DFT results

[TM] HfRhSn in P-62c: density of states within about 0.4 eV of the Fermi level = 0.368 states/eV per atom
[PBEsol] Ba2AgZn3Sb4 in C222, indium replacing zinc (4-fold site), 1 in 9: density of states within about 0.4 eV of the Fermi level = 0.239 states/eV per atom
[HSE06] NbMo2Se4Te2, bismuth replacing molybdenum (next to 6 Se) in a sheet, 1 in 6: density of states within about 0.4 eV of the Fermi level = 0.289 states/eV per atom
[r2SCAN+SOC] CaPtPb2O6 in Cmmm, neutral lead-site vacancy, 30-atom cell: density of states within about 0.4 eV of the Fermi level = 0.409 states/eV per atom